Q: What does r2SCAN+rVV10 give for the band of the C-H stretch of CH2 bonded to C and N (the lower in wavenumber of 2 such; 5 modes per cell) at the reacting site after the step N-H* + Hf(NEtMe)4 → N-Hf(NEtMe)3* + HNEtMe on α-cristobalite SiO$_{2}$(101) slab bearing 4.9 NH$_{2}$ per square nanometer of surface (1.6 nm² supercell) (remark: not checked against measurements; one of several forms of this termination; the product may have lower forms)?
A: The I$_{IR}$ per cell (E ⊥ surface) is 54 km/mol.